First-principles data

compound; symmetry; system; theory; result
AuInSn; P4mm; at 4 GPa; LAK; density of states within about 0.2 eV of the Fermi level 0.392 states/eV per atom
CaTiH5; Imma, no. 74; -; LDA; net magnetic moment 0.0 μB/atom
TiMnRu2; P4/mmm; -; r²SCAN; volume 14 Å³/atom
In3AlP3As; Pmm2, no. 25; -; PET-MAD-S 1.6 (machine-learned potential); bulk modulus 66 GPa
La6PAs5; C2/m, no. 12; -; r²SCAN; volume 29 Å³/atom
PdIr3GeSi3; R3, no. 146; -; PET-OMat-S (machine-learned potential); "shear modulus (Hill average) 53.86 GPa; Young's modulus (Hill average) 148.4 GPa; elastic constant C11 283.9 GPa; elastic constant C12 160.0 GPa; elastic constant C13 162.4 GPa; elastic constant C33 280.8 GPa"
Ir2PtNi; P4/mmm, no. 123; -; MS-PBEl; "density of states within about 0.2 eV of the Fermi level 1.136 states/eV per atom; mean Fermi velocity 3.972 10⁵ m/s"
MgCdBeSnS4; I-4, no. 82; -; HSE06; formation energy -0.8 eV/atom
ZrS2I2; P-1, no. 2; +0.5% biaxial strain in the (001) plane; ωB97X; calculated smallest direct gap 6.837 eV
In2Al5N6As; R3m, no. 160; -; WC; calculated band gap 0.0 eV
In6NSb5; Pmmm, no. 47; -; PBEsol; formation energy 0.3 eV/atom
MgBe3Te4; P-43m; -; r²SCAN; "elastic constant C44 35.12 GPa; Poisson's ratio (Hill average) 0.271; longitudinal speed of sound in a polycrystal 4.457 km/s; transverse speed of sound in a polycrystal 2.500 km/s; elastic Debye temperature 281.9 K"
MgZrZn; P4/nmm, no. 129; -; PBEsol; formation energy -0.1 eV/atom
C2H6Cd; P21/c, no. 14; -; DD-RSH-CAM; calculated band gap 6.3 eV
PdZn4; Immm, no. 71; -; PET-OMAD-S (machine-learned potential); volume 14 Å³/atom
NbSeS; P-3m1, no. 164; P-3m1 order with 25% unlike pairs; r2SCAN+D3(BJ); volume 21 Å³/atom